Compound & Case & Theory & Remark & Ru 3d5/2 binding energy (referenced to the Fermi level, calibrated to one measured line) [eV] & EB(Ru 3d5/2) − EB(substrate Ru 3d5/2) [eV] & Ru 3d5/2 core-level shift excluding final-state screening, relative to the same line of the substrate [eV] & Final-state (screening) contribution to the Ru 3d5/2 binding energy shift from the substrate line [eV] \\
\hline
clean (0001) surface of ruthenium & surface Ru atom (bonded to 9 Ru, and to Al of the adsorbate; level with the adsorbate-free surface's top heavy atom; one of 2 alike) beside reacted AlHMe2 (split into CH4Al (on Ru) and CH3 (on Ru)), θ = 0.99 nm⁻² & r2SCAN ΔSCF on r2SCAN+rVV10 geometries & its lab check passed, but had no case like this; other products may be lower & 279.55 & -0.44 & -0.40 & -0.04 \\